compound; space group; theory; highest magnetic moment on any atom [μB]; saturation magnetic polarisation J_s [T]; energy change from FM to the most stable non-FM ordering [meV per magnetic atom]; observed
orthorhombic LaFeO3; Pnma; hybrid DFT (HSE06); 3.97; 0.00; -214; ordered moment 4.6 μB (for Fe), saturation magnetisation 0.00829 T (orthoferrite (perovskite), 298 K, weak net moment of canted antiferromagnet)